Q: What does rev-vdW-DF2 give for the reaction CH2C(C)C(C)CH2* → 2 CH2CC* on Ru(10-15) (remark: this method missed its lab check)?
A: The forward activation barrier from the adsorbed reactant is 0.89 eV.

Q: What does RPBE//rev-vdW-DF2 give for the reaction Ir(acac)3* → Ir(acac)2* + acac* on Ir(111) (acac: acetylacetonate) (remark: the barrier may be far too high, as the path may not begin at the reactant's lowest pose; DFT didn't follow the whole path; the reactant is unbound in this method, so this means little)?
A: The forward activation barrier from the adsorbed reactant is 1.28 eV.

Q: What does r²SCAN+rVV10//rev-vdW-DF2 give for the reaction C2H5* → CH3* + CH2* on Si-terminated ZrSi2(021) (axes c < a < b) (remark: the same calculation in rev-vdW-DF2 missed its lab check)?
A: The forward activation barrier from the adsorbed reactant is 2.43 eV.

Q: What does rev-vdW-DF2 give for the reaction Mo((CH3)3CNH)(NH2)* → Mo((CH3)3CN)(NH2)* + H* on Mo/N-terminated β-Mo2N(001) (remark: this method missed its lab check; the program warned about an electronic state; the barrier may be too low, as DFT didn't follow the whole path)?
A: The forward activation barrier from the adsorbed reactant is 0.88 eV.